DFT results

Task: estimate the PET-OMat-S+D3(BJ) (machine-learned potential) result for 4H-zinc monosulfide (-0.8% biaxial strain in the (0001) plane).
Answer: energy relative to the unstrained cell 1.198 meV/atom and mean in-plane stress, positive in tension -1.260 GPa

Task: estimate the PET-OMat-S (machine-learned potential) result for BiCa₃P (Pm3̄m) (remark: without LO-TO splitting).
Answer: highest zone-center phonon 344 cm-1